First-principles data

According to EAM (force field), tetragonal intermetallic Ni2CoPd (P4/mmm) has a single-crystal elastic constant C44 of 83.59 GPa, a VRH Poisson's ratio of 0.341, an isotropic aggregate VP of 4.879 km/s, an isotropic aggregate VS of 2.397 km/s and a Debye temperature from elastic constants of 349.0 K.
According to PET-OMat-S (machine-learned potential), TaNbTe8 (P422) has an atomic volume of 30 Å³ per atom.
At the PBE level, a sheet of NiPS3 (remark: not the ground state) shows a net spin moment of 0.4 Bohr magnetons per atom.
At the PBEsol level, hexagonal indium aluminum nitride (InAl2N3) (P6_3mc) shows a calculated energy gap of 1.3 eV.